Q: What does r²SCAN give for MoSi2Zr2 (C2/m)?
A: The ⟨dNN⟩ (Mo site, 4-fold coordination) is 2.501 Å.